Computed values

crystal & system & theory & remark & areal density of contacts between nitrogen in the film and niobium in the electrode [per nm²] & shortest contact distance between film N and electrode Nb atoms [Å] & average N(film)–Nb(electrode) contact distance [Å] & areal density of contacts between aluminum in the film and niobium in the electrode [per nm²] & shortest contact distance between film Al and electrode Nb atoms [Å] & average Al(film)–Nb(electrode) contact distance [Å] \\
\hline
parallel-plate capacitor of wurtzite-type AlN(0001) with both Nb(111) plates grounded & 8 cation planes thick, bcc Nb strained to fit the film, abrupt single-domain model, at the interface that the polarization points away from & r²SCAN+rVV10 & not checked against measurements; an electrode reconstructed & 17.2 & 2.03 & 2.36 & 22.3 & 2.52 & 3.06 \\